Formula  Symmetry  Case  Theory  Remark  Result
Sc₄InGa₃N₈  #156  neutral N-site vacancy (site 8 of 8), 48-atom cell, from the pure elements  DFT (LDA)  doubtful: it includes the strain energy of another functional's geometry  formation energy 3.90 eV
Sc5Bi4Te  I4/m  neutral Bi vacancy, 30-atom cell  DFT (PBEsol)  -  density of states within about 0.4 eV of the Fermi level 0.453 states/eV per atom